[an optimally tuned hybrid with spin-orbit coupling] CaCu2S2 (P-3m1): calculated VBM–CBM gap = 2.70 eV
[r2SCAN+rVV10] CsCl-type ScRh: G = 65 GPa, Young's modulus = 170 GPa
[r2SCAN meta-GGA] ZrNiSi (Pnma): volume = 14.8 Å3/atom
[HSE06 hybrid DFT] Mg3CdO4 (Pmn21): calculated lowest direct bandgap = 3.84 eV, bandgap calculated with spin–orbit coupling (SOC) = 3.72 eV
[r2SCAN meta-GGA] Y4HfIr5 (P4/mmm), neutral vacancy on the Y sublattice: change in total supercell magnetisation on introducing a vacancy = 0.00 Bohr magnetons
[r2SCAN meta-GGA] Li5Cu2Si2 (P-3m1): volume = 13.4 Å3/atom
[r2SCAN meta-GGA] CaLa4Si3O13 (P63): total magnetic moment per atom = 0.00 Bohr magnetons per atom
[r2SCAN0] β-MgMoO4 (C2/m): formation enthalpy = -2.44 eV atom⁻¹; vs experiment: formation enthalpy = -329.9 kcal/mol (298 K)
[r2SCAN meta-GGA] Mn2Co5SiB2 (P4/mbm): total magnetic moment per atom = 0.97 Bohr magnetons per atom
[r2SCAN meta-GGA] Fe5Ge2 (R-3m): highest magnetic moment on any atom = 2.83 Bohr magnetons, magnetic polarization J = 1.66 T, modulus of the electron spin polarization P(E_F) = 13 %, energy advantage of parallel spin alignment over the best alternative arrangement = 94 meV per magnetic atom
[r2SCAN meta-GGA] NiGa7(BF4)8 (P1) (remark: the magnetic order is undecided): highest magnetic moment on any atom = 1.01 Bohr magnetons, magnetic polarization J = 0.02 T, energy advantage of parallel spin alignment over the best alternative arrangement = 0.0 meV per magnetic atom
[the study of a defect in HSE06 (with r2SCAN's lattice and size correction)] CdBeSe2 (Pna21), Be-site In: HSE06 donor ionization energy = 0.10 eV, HSE06 defect acceptor level above the VBM = 2.71 eV, deepest defect level from the nearest band edge (HSE06) = 0.10 eV
[r2SCAN meta-GGA] Y3MgO (Pm-3m): G = 53 GPa, Young's modulus = 127 GPa
[r2SCAN meta-GGA] TiNiIr (P63/mmc): calculated density = 12.56 g/cm^3, energy relative to competing phases = -4 meV/atom, cohesive energy (E_coh) = 6.21 eV atom⁻¹, electronic density of states at the Fermi level N(E_F) = 0.60 per eV per atom
[r2SCAN meta-GGA] SmCoB (P4/nmm): G = 53 GPa, Young's modulus = 132 GPa
[r2SCAN meta-GGA] Al4Si (I4/m), N interstitial defect: N–host binding energy for a single guest atom = 1.08 eV, effective volume of one added nitrogen atom = 12.9 Å3, change in total cell magnetisation on addition of one nitrogen atom = 0.00 Bohr magnetons